First-principles data

Calculations on AgMg4Ba2Ge3 (space group P-4m2, no. 115) with r2SCAN meta-GGA yield an average Bader volume of Ba of 28.6 Å^3, an average Bader volume of Mg of 7.8 Å^3, an average Bader volume of Ag of 31.8 Å^3 and an average Bader volume of Ge of 43.6 Å^3. With r2SCAN meta-GGA, we obtain for Sr2AgZn3 (space group Cm) an average Bader volume of Sr of 20.4 Å^3, an average Bader volume of Ag of 28.9 Å^3 and an average Bader volume of Zn of 24.4 Å^3. With r²SCAN+U, we obtain for GaCrAsO6 (space group P42nm) an average Bader volume of Ga of 6.7 Å^3, an average Bader volume of Cr of 6.8 Å^3, an average Bader volume of As of 5.9 Å^3 and an average Bader volume of O of 11.0 Å^3. Calculations on Zn7Ir2Ba3 (space group I4/mmm, no. 139) with r2SCAN meta-GGA yield an average Bader volume of Ba of 30.3 Å^3, an average Bader volume of Ir of 26.7 Å^3 and an average Bader volume of Zn of 24.5 Å^3. Calculations on BiCu4P10 (space group R3m, no. 160) with r2SCAN meta-GGA yield an average Bader volume of Cu of 15.2 Å^3, an average Bader volume of Bi of 27.0 Å^3 and an average Bader volume of P of 18.8 Å^3. Calculations on CuCo2 (space group P-3m1, no. 164) with r2SCAN meta-GGA yield an average Bader volume of Co of 10.9 Å^3 and an average Bader volume of Cu of 11.2 Å^3. Calculations on Ba2GeSb2 (space group P2_1/c, no. 14) with r²SCAN+rVV10 yield an average Bader volume of Ba of 29.8 Å^3, an average Bader volume of Ge of 26.4 Å^3 and an average Bader volume of Sb of 47.7 Å^3. With r2SCAN meta-GGA, we obtain for RuMgB4 (space group Pbam, no. 55) an average Bader volume of Mg of 5.2 Å^3, an average Bader volume of Ru of 14.3 Å^3 and an average Bader volume of B of 9.2 Å^3. Calculations on ludwigite-type Ni2GaO5B with r²SCAN+U yield an average Bader volume of Ni of 8.6 Å^3, an average Bader volume of Ga of 7.0 Å^3, an average Bader volume of B of 1.5 Å^3 and an average Bader volume of O of 11.5 Å^3. Calculations on Rh2Sr3 (space group Cmmm, no. 65) with r2SCAN meta-GGA yield an average Bader volume of Sr of 28.3 Å^3 and an average Bader volume of Rh of 34.5 Å^3. Calculations on Hg2TlRbF8 (space group P2/m, no. 10) with r2SCAN meta-GGA yield an average Bader volume of Rb of 23.6 Å^3, an average Bader volume of Tl of 15.1 Å^3, an average Bader volume of Hg of 20.0 Å^3 and an average Bader volume of F of 14.4 Å^3. Calculations on AuCuSrSi2 (space group I-4m2, no. 119) with r2SCAN meta-GGA yield an average Bader volume of Sr of 17.3 Å^3, an average Bader volume of Cu of 15.2 Å^3, an average Bader volume of Au of 23.7 Å^3 and an average Bader volume of Si of 18.3 Å^3.